Compound; Case; Method; Remark; Rh-C distance in the transition state (breaking bond) [Å]; Magnitude of the transition state's imaginary frequency (rigid slab) [cm-1]; Net Bader charge on the adsorbate in the transition state [e]; Zero-point correction to the forward barrier [eV]
breakdown of RhCl(CO)2* into RhCl(CO)* and CO* on an Rh(111) surface carrying a preadsorbed B layer of 23.8 atoms per nm²; in-plane cell area 1.01 nm²; rev-vdW-DF2; "the layer has a lower arrangement that the search missed; the barrier may be too high, as the path starts above the reactants' lowest state; the surface itself rearranges; the layer rearranges into a lower form than its reference"; 2.66; 90; -0.59; 0.01